Computed values

r2SCAN gives WGd2O6 in P2/c an RMS atomic displacement (O, a axis, 298 K) of 0.081 Å, a square root of the b-axis mean-square displacement of O at 298 K of 0.080 Å and an rms thermal displacement of O atoms parallel to c at 298 K of 0.077 Å.

r2SCAN predicts that InSbO4 in Cmmm has an RMS atomic displacement (In, a axis, 298 K) of 0.064 Å, a square root of the b-axis mean-square displacement of In at 298 K of 0.070 Å, an rms thermal displacement of In atoms parallel to c at 298 K of 0.052 Å, an RMS atomic displacement (Sb, a axis, 298 K) of 0.050 Å, a square root of the b-axis mean-square displacement of Sb at 298 K of 0.064 Å and an rms thermal displacement of Sb atoms parallel to c at 298 K of 0.048 Å.

r2SCAN gives Y3SbO7 in P-1 an RMS atomic displacement (O, a axis, 298 K) of 0.074 Å, a square root of the b-axis mean-square displacement of O at 298 K of 0.083 Å and an rms thermal displacement of O atoms parallel to c at 298 K of 0.079 Å.

r2SCAN predicts that AgNa5Ge2S7 in C2/c has an RMS atomic displacement (Na, a axis, 298 K) of 0.175 Å, a square root of the b-axis mean-square displacement of Na at 298 K of 0.170 Å, an rms thermal displacement of Na atoms parallel to c at 298 K of 0.163 Å, an RMS atomic displacement (Ag, a axis, 298 K) of 0.287 Å, a square root of the b-axis mean-square displacement of Ag at 298 K of 0.145 Å and an rms thermal displacement of Ag atoms parallel to c at 298 K of 0.163 Å.

r2SCAN predicts that Ag2SO4 in I-42m has an rms thermal displacement of Ag atoms parallel to c at 298 K of 0.197 Å, a 298 K rms displacement ⟨u_⊥c²⟩^(1/2) of silver atoms of 0.144 Å, an rms thermal displacement of S atoms parallel to c at 298 K of 0.169 Å, a 298 K rms displacement ⟨u_⊥c²⟩^(1/2) of sulfur atoms of 0.120 Å, an rms thermal displacement of O atoms parallel to c at 298 K of 0.228 Å and a 298 K rms displacement ⟨u_⊥c²⟩^(1/2) of oxygen atoms of 0.165 Å.

r2SCAN+rVV10 gives Ga2BiSe4 in P4/nnc an rms thermal displacement of Bi atoms parallel to c at 298 K of 0.111 Å, a 298 K rms displacement ⟨u_⊥c²⟩^(1/2) of bismuth atoms of 0.117 Å, an rms thermal displacement of Ga atoms parallel to c at 298 K of 0.090 Å, a 298 K rms displacement ⟨u_⊥c²⟩^(1/2) of gallium atoms of 0.121 Å, an rms thermal displacement of Se atoms parallel to c at 298 K of 0.107 Å and a 298 K rms displacement ⟨u_⊥c²⟩^(1/2) of selenium atoms of 0.113 Å.

r2SCAN+U gives VNb6Rb2Cl18 in R-3 an rms thermal displacement of Rb atoms parallel to c at 298 K of 0.151 Å, a 298 K rms displacement ⟨u_⊥c²⟩^(1/2) of rubidium atoms of 0.172 Å, an rms thermal displacement of Nb atoms parallel to c at 298 K of 0.083 Å, a 298 K rms displacement ⟨u_⊥c²⟩^(1/2) of niobium atoms of 0.085 Å, an rms thermal displacement of V atoms parallel to c at 298 K of 0.094 Å and a 298 K rms displacement ⟨u_⊥c²⟩^(1/2) of vanadium atoms of 0.096 Å.

r2SCAN predicts that RhZnY2O6 in P2_1/c has an RMS atomic displacement (Y, a axis, 298 K) of 0.073 Å, a square root of the b-axis mean-square displacement of Y at 298 K of 0.063 Å, an rms thermal displacement of Y atoms parallel to c at 298 K of 0.075 Å, an RMS atomic displacement (Zn, a axis, 298 K) of 0.077 Å, a square root of the b-axis mean-square displacement of Zn at 298 K of 0.073 Å and an rms thermal displacement of Zn atoms parallel to c at 298 K of 0.071 Å.